compound; space group; system; functional; N(E) within ~0.4 eV of E_F [states/eV per atom]
Mg6Si2N; Fm-3m; Cd substituting for Mg, 1 in 48; optPBE-vdW; 0.349
Nb₅Te₄; I4/m, #87; substitutional Al on the Nb site (AlNb) (7-fold site), dopant: Al, 20%; PBEsol; 0.523